1. AlRhF6 (R-3): GGA-PBEsol lowest zone-center optical phonon frequency (negative if imaginary) 158.2 cm-1, mean high-frequency relative permittivity 2.953, direction-averaged n(0) 1.718, signed birefringence (n_ε − n_ω) 0.061
2. Pb₃ZnSTe₃ (R3m, rhombohedral), on the lattice of Pb3CdSTe3: MS2 (remark: doubtful: the cells may differ in a second way, such as a distortion that only some of them made, so their differences needn't come from the stated change) calculated minimum direct band gap 0.790 eV